formula, symmetry, case, theory, remark, result
supported Mn_3 cluster on a single layer of WS₂, -, unreacted with the surface, rev-vdW-DF2, the same calculation in r2SCAN+rVV10 missed its lab check; its magnetic state differs between methods, energy of the heaped or upright form less the flat-lying form -0.49 eV
the gas-phase dissociative electron attachment e⁻ + GeCl2(NEtMe) → GeCl(NEtMe) + Cl⁻, -, -, PBE0-D3(BJ)//ωB97X-D3(BJ), not checked against measurements, thermochemical threshold at 0 K -1.41 eV
addition MoO₂I₂(g) + SiH₂Cl₂(g) → MoO(SiH₂ClO)ClI₂(g), -, -, ωB97M-V//ωB97X-D3(BJ), not checked against measurements, "enthalpy change of the reaction at 298 K -15.4 kJ/mol; ΔG_rxn (100 °C, 1 bar) 49.0 kJ/mol; ΔG_rxn (200 °C, 1 bar) 67.5 kJ/mol; ΔG_rxn (300 °C, 1 bar) 85.9 kJ/mol; ΔG_rxn (400 °C, 1 bar) 104.3 kJ/mol"
Ni₃Al (trinickel aluminide), Pm-3m, "one F atom captured by the Ni monovacancy, F next to 1 Al and 2 Ni", r2SCAN+rVV10 on rescaled r2SCAN geometries, "not checked against measurements; run without spin, though r2SCAN would give the crystal moments", "Eb of interstitial F to the vacancy (no ZPE, Eb > 0 for attraction) 2.50 eV; F–vacancy binding energy (relative to interstitial F, positive for attraction, with r2SCAN ZPE correction) 2.54 eV"
a-InGaZnO₄ (cooling rate 270 K/ps), -, "O atom (bonded to 1 In and 2 Ga at 1.84 to 2.09 Å), defect-free, quenched sample 5", LAK on r2SCAN geometries, such values missed their lab check; a learned potential made the glass, ¹⁷O NMR quadrupolar coupling parameter C_Q 5.03 MHz
wurtzite GaN with Si on 6.25% of the cation sites and compensating vacancies on 2.08% of the cation sites, -, "stress-free, one quasi-random Ga44Si3N48 cell", DFT (LDA), not checked against measurements, stiffened longitudinal acoustic velocity along c 8.18 km s⁻¹
OSG (SiCOH) with two methyl groups per three Si atoms (modeled as Si₂₇C₁₈O₄₅H₅₄), -, "reaction Si-O + H2O → Si-OH + H-O of one molecule with one Si-O bond, at one 1.62 Å bond picked as typical, with the attacked Si bonded to 3 O and 1 C, and the leaving O to 2 Si at an angle of 150° to the bond, in the product", r2SCAN+rVV10, the glass is a bond-switching model, Bader charge on the attacked Si atom 3.15 e; net Bader charge on the departing O -1.50 e; net Bader charge on the reacting molecule's O -1.47 e; net atomic charge of the transferred H from Bader analysis 0.69 e
tetragonal STO, -, "(V_Sr + Hᵢ) complex, charge 0, spin 1/2, about C1 symmetry, nucleus: O with 2 Ti at 2.06 to 2.09 Å and 2 Sr at 2.69 to 2.78 Å, with the most spin", r2SCAN on HSE06 geometries, this charge is never the stable one; some of the distortion may be the host's own; in a test radical the isotropic part was over 25% off the all-electron value, isotropic hyperfine parameter a for ¹⁷O -76.0 MHz; anisotropic part b of the ¹⁷O hyperfine interaction (A∥ = a_iso + 2b) -97.4 MHz
Mo guest atoms at the symmetric (11-22)[1-100] tilt boundary of hcp Ru, -, 1.06 solute atoms per nm², DFT-r2SCAN, this method missed its lab check, "E_seg at the most stable site (reference: most stable site in bulk Ru, negative = bound) -0.15 eV"
BCl₃ on the clean wurtzite ZnO(10-10) surface, -, "coverage 0.75 per nm², reacted: split into BCl2 (on O and Zn) and Cl (on Zn), 1 B-Cl bond opened", HSE06-D3//r2SCAN+rVV10, not checked against measurements; other products may be lower, reactive adsorption energy from the gas (negative if exothermic) -3.05 eV
α-cristobalite SiO2(101) with 4.9 single silanols per nm², -, "reaction O-AlMe(OiPr)* + H → O-Al(OiPr)* + CH4 (ligand's removal by a hydrogen atom; following O-H* + AlMe2(OiPr) → O-AlMe(OiPr)* + CH4; the grafted Al is bonded to one O and one OH of the surface), 1.63 nm² cell", ωB97M-V//r2SCAN+rVV10, not checked against measurements, "energy of adsorption before reaction, with negative values for bound states 0.12 eV; reaction energy ΔE, separated reactants → separated products -0.66 eV; reaction energy to the adsorbed product state, referenced to the separated reactants, before desorption -0.89 eV; desorption energy of the gaseous product 0.23 eV"
Cu₂O(100) with 5.6 bridging OH per 100 Å² (model for the native oxide on copper), -, "reaction O-H* + Ru(tmm)(CO)3 → O-Ru(CO)3(tmm·H)* (Ru(tmm)(CO)3 = tricarbonyl(trimethylenemethane)ruthenium) at a full inhibitor layer of aniline (bound by aniline + OH* → C6H6N* + H2O; 4.2 per nm²), less one molecule per cell,, 1.43 nm² cell", optB88-vdW//r2SCAN+rVV10, "not checked against measurements; from a constrained structure, not a true saddle", "transition-state energy relative to the separated reactants 1.10 eV; ETS − EIS, with the adsorbed state as initial state (IS) 1.94 eV; increase in TS energy caused by the inhibitor, relative to the uninhibited surface, each at its best site 0.93 eV"